First-principles data

We ran RPBE//r²SCAN+rVV10 on the reaction La-O-H* + SiH(NMe2)3 → La-O-SiH(NMe2)2* + HNMe2 (next cycle's ligand exchange; following O-H* + LaCp3 → O-La(C5H5)2* + CpH and then O-La(C5H5)2* + H2O → O-La(C5H5)(OH)* + CpH and then O-La(C5H5)(OH)* + H2O → O-La(OH)2* + CpH; the grafted La is bonded to two O and two OH of the surface) on α-cristobalite SiO$_2$(101) at a hydroxyl coverage of 4.9 nm⁻² (one OH per silanol Si) (slab area 1.63 nm² per cell) (remark: not checked against measurements; the reference surface relaxed to a lower form; the starting fragment isn't quite the equation's) and found that its energy change on reactant adsorption (adsorbed minus separated) is 0.05 eV and its energy of the separated products relative to the separated reactants is -0.61 eV.